Task: estimate the LAK on r2SCAN geometries result for an In atom (bonded to 6 O; 2.71 Å from the defect) at interstitial H (charge +1; as a hydroxyl; nearest metals In at 2.7 Å, In at 2.7 Å, In at 2.8 Å, In at 3.1 Å and In at 3.3 Å) in amorphous form of In₂O₃ (remark: such values missed their lab check, which had only other elements; a learned potential made the glass; includes a lasting rearrangement of the glass).
Answer: indium-115 quadrupolar coupling C_Q -117 MHz

Task: estimate the RPBE on r2SCAN geometries result for the Co interstitial in molybdenum mononitride (space group Pnma, #62) (remark: not checked against measurements; the perfect host can distort, which makes this less sure).
Answer: solution energy of Co relative to bulk Co 3.69 eV

Task: estimate the LAK on r2SCAN geometries result for an O atom (neighbours Ga at 1.80 Å (which has 3 O), Ga at 1.88 Å (5 O), Zn at 2.05 Å (4 O); 1.83 Å from the defect) at an O vacancy (charge +1; the missing O was bonded to 1 In, 1 Ga and 1 Zn; nearest metals Zn at 2.1 Å, In at 2.4 Å, Ga at 2.4 Å, Ga at 2.6 Å and Zn at 3.2 Å) in amorphous In-Ga-Zn oxide (In:Ga:Zn = 3:2:1) (remark: a learned potential made the glass; this form is never the stable one in HSE06).
Answer: s-orbital spin population in the atom's PAW sphere 0.005 electrons and p-projected spin density integrated over the atomic PAW sphere 0.068 electrons

Task: estimate the HSE06 (partly with r2SCAN force constants) + T-matrix and Boltzmann transport result for a Fe-for-Ga substitution in wurtzite gallium(III) nitride (space group P6₃mc, #186) (charge state 0, 5 unpaired spins, defect concentration 1e20 cm⁻³, isotropic average) (remark: the same calculation in r2SCAN missed its lab check; leaves out scattering by the defect's spin or reorientation).
Answer: phonon thermal conductivity kph at 300 K for a Casimir length of 20 nm 20.9 W/(m·K), phonon thermal conductivity kph at 300 K for a Casimir length of 100 nm 57.7 W/(m·K) and phonon thermal conductivity kph at 300 K for a Casimir length of 1000 nm 131 W/(m·K)

Task: estimate the DFT (PBEsol) result for zb-Al₀.₆₇Sc₀.₃₃N:In with In on 16.7% of cation sites (no applied stress, one SQS realization with cell contents Al₂₄Sc₁₆In₈N₄₈) (remark: not checked against measurements).
Answer: ΔE relative to wurtzite 84.5 meV per formula unit

Task: estimate the r2SCAN ΔSCF result for an O atom (bonded to 1 Al at 1.84 Å and 2 Hf at 2.01 to 2.15 Å; bonded to the added Al; 4.4 Å into the amorphous HfO2 from the electrode's outer plane) at Al on N's site (2.6 Å into the amorphous HfO2 from the electrode's outer plane) in a stack of amorphous HfO₂ film with TiN(001) top and bottom electrodes (remark: atoms' shifts narrowly missed their lab check; one small model of the interface; the stack has a lower, rebuilt form; includes a wider rearrangement of the stack; atoms move off their sites; the shift's zero is unsure by a few tenths of an eV).
Answer: O 1s binding energy minus its average over sites 3 to 5.5 Å from the metal in amorphous HfO₂ without the defect 0.58 eV

Q: What does DD-r2SCAN give for the Co interstitial in monoclinic hafnia (space group P2₁/c, #14) (net magnetization 1 μB (q = -2), 0 μB (q = -3)) (remark: one charge is never the lowest (negative U); may be a broken-symmetry spin state; such barriers missed their lab check, and real ones can be far lower)?
A: The classical electron-capture energy barrier from the crossing of the configuration-coordinate curves, initial charge -2 is 0.02 eV and the Marcus barrier for electron capture in charge state -2 is 0.02 eV.

Task: estimate the RPBE on rescaled rev-vdW-DF2 geometries result for a layer of atomic H on the Al/Sc-terminated Al3Sc(111) surface (10.3 H atoms/nm²) (remark: the same calculation in rev-vdW-DF2 missed its lab check on pure metals).
Answer: mean adsorption energy per H atom (H taken from gaseous ½ H2, negative if exothermic) -0.12 eV